Simulation summary

We ran LDA on Sr4In6O12Te [I-43m] (remark: doubtful: it includes the strain energy of another functional's geometry) and found that its formation energy per atom is -2.01 eV atom⁻¹.
We ran vdW-DF on ZrSn$_2$S$_2$Se$_4$ [P3m1, no. 156] and found that its average electron effective mass is 0.51 m₀.